According to HSE06, the point defect Ir_Ti in rutile titanium(IV) oxide (charge +1, spin 1, about D2h symmetry, nucleus: O with 3 Ti at 1.94 to 1.98 Å, 3.56 Å from the atom with the most spin, mean of 4 alike) has a ¹⁷O A-tensor eigenvalue of smallest magnitude of -0.06 MHz, a ¹⁷O principal hyperfine coupling constant (middle by magnitude) of -0.77 MHz, a ¹⁷O HFC principal value A_ii (greatest in magnitude) of -1.51 MHz and a core spin-polarisation contribution to A_iso(¹⁷O) of 0.46 MHz.
At the optB86b-vdW on r2SCAN geometries level, the point defect Cr_Nb in NbSi2 (niobium disilicide) (space group P6222) (remark: not checked against measurements) shows a Cr impurity formation energy, referenced to bulk Cr and bulk Nb of 1.31 eV.
According to r²SCAN, TiAl3 (titanium trialuminide) (space group I4/mmm) (D0₂₂, ideal shear in the (001)[110] system, relaxed (other stresses zero)) has a shear component of the Cauchy stress at an imposed shear strain of 1.4% of 1.47 GPa, a shear component of the Cauchy stress at an imposed shear strain of 3.5% of 3.66 GPa, a shear component of the Cauchy stress at an imposed shear strain of 7% of 7.20 GPa, a shear component of the Cauchy stress at an imposed shear strain of 10.5% of 10.3 GPa, a shear component of the Cauchy stress at an imposed shear strain of 14% of 12.9 GPa and a shear component of the Cauchy stress at an imposed shear strain of 17.5% of 15.0 GPa.
According to rev-vdW-DF2, SiH2Cl2(ads) → SiH2Cl(ads) + Cl(ads) on TaSi2(10-12) (Si termination, Br precoverage 7.9 nm⁻²) (periodic surface cell of 1.53 square nanometres) (remark: not checked against measurements; the surface itself rearranges; an adsorbed state may be short-lived; it may split as it lands; the layer rearranges into a lower form than its reference; the layer rearranges into a higher form than its reference, and a lower one may exist; the layer has a lower arrangement that the search missed; may include a further rebuilding of the surface) has a reaction energy for separately adsorbed reactants and products of 0.88 eV.
According to PBEsol, the band of the Si-N stretch of NH bonded to Hf and Si (one mode per cell) at the reacting site after the step N-H* + Hf(NMe2)4 → N-Hf(NMe2)3* + HNMe2 on β-Si3N4(0001) with NH2 and NH coverages of 6.0 and 6.0 nm⁻² (slab model with a cell area of 1.5 nm²) (remark: the product may have lower forms) has a mean bond length ⟨r⟩ of the stretching bonds of 1.711 Å.
According to r²SCAN, Zn at the grain boundary of a Σ5 (001) twist bicrystal of fcc Rh (1.38 solute atoms/nm²) (remark: this method missed its lab check) has an E_seg at the most stable site (reference: most stable site in bulk Rh, negative = bound) of -0.21 eV.
At the DD-PBE0 on HSE06 geometries level, the (Mg_Al–Mg_Al) defect complex in θ-aluminum(III) oxide (space group C2/m) (charge 0, spin 1, on the Al site with 6 O at a mean 1.93 Å and the Al site with 6 O at a mean 1.93 Å, about Ci symmetry, nucleus: O with 2 Al at 1.82 to 1.96 Å and 1 Mg at 2.13 Å, with the most spin, mean of 2 alike) shows a ¹⁷O A_iso of -29.3 MHz, a ¹⁷O anisotropic hfi parameter (A∥ − a)/2 of -64.7 MHz, a ¹⁷O NQCC of -15.0 MHz and a local spin population from Voronoi analysis of 0.863 electrons.
At the LAK on r2SCAN geometries level, molybdenum-doped P6₃mc ZnO with 1.39% substitution on the zinc sublattice (5.9×10²⁰ dopant atoms/cm³) (neutral dopants in a periodic supercell, lattice constants fixed at the undoped r2SCAN values, 3m site symmetry, without SOC) (remark: the same calculation in HSE06 missed its lab check) shows a calculated ΔE_g on doping (host-like band edges) of -0.008 eV.
At the binary-encounter-Bethe (BEB) theory on Hartree-Fock orbitals with an ωB97M-V threshold level, gaseous YCp2(SH) (name: bis(cyclopentadienyl)(sulfanyl)yttrium) (remark: not checked against measurements) shows a total electron impact ionisation cross-section at 70 eV of 29.5 Å², a total electron impact ionisation cross-section at 100 eV of 28.4 Å², a total electron impact ionisation cross-section at 200 eV of 22.2 Å², a total electron impact ionisation cross-section at 500 eV of 12.9 Å² and a total electron impact ionisation cross-section at 1000 eV of 7.77 Å².
At the r²SCAN level, Fe on Y's site in cubic Y2O3 (space group Ia-3) (on the Y site with 6 O neighbours at a mean 2.28 Å, net spin 3 μB at charge +2 and 4 μB at charge +1) (remark: a lower electronic state was found; the host also self-traps holes; such energies were too low in their lab check) shows a vertical optical ionization energy, hole to the valence band, initial charge state +2 of 1.76 eV.
According to r2SCAN+rVV10, a shorted capacitor of polar (Pca21) Hf0.5Zr0.5O2 (001) between Ta-ended TaN(111) electrodes (8 cation planes thick, ordered alloy, rock-salt TaN strained to fit the film, abrupt single-domain model, polarization counted from cubic fluorite, with 1/2 O added and 1/2 H added for each outermost cation at its top interface, polarized away from the top interface, planes counted from the interface that the polarization points away from) (remark: not checked against measurements; an electrode reconstructed) has a N(E_F) in cation plane 1 of 0.069 per eV per cation, a N(E_F) in cation plane 2 of 0.0061 per eV per cation, a N(E_F) in cation plane 3 of 0.00073 per eV per cation, a N(E_F) in cation plane 4 of 7.8e-05 per eV per cation, a N(E_F) in cation plane 5 of 5.7e-05 per eV per cation and a N(E_F) in cation plane 6 of 0.00065 per eV per cation.
According to LC-ωPBE-D3(BJ)/SMD//B3LYP-D4, aqueous-phase scission of the gallium–nitrogen bond in Ga(OH)2(H2O)-NHGa(OH)2(H2O) (a molecular model for GaN) by H2SO4 (microsolvated by 3 additional H2O, c(preassociated etchant) = 1 mol/L, entering ligand first adds to the metal center) (remark: this method missed its lab check; the metal has fewer neighbors than in many solids, so may react far more easily than its film; the metal may hold too few waters; ωB97M-V's barriers on metals are below measured ones; forms with a further bridge, which can be much lower, were left out) has a largest free energy barrier at 25 °C measured from the reactants or any preceding minimum of 76.6 kJ mol⁻¹ and a log10 of the per-bond transition state theory rate in s⁻¹ at 25 °C with 1 M preformed etchant complex of -0.6.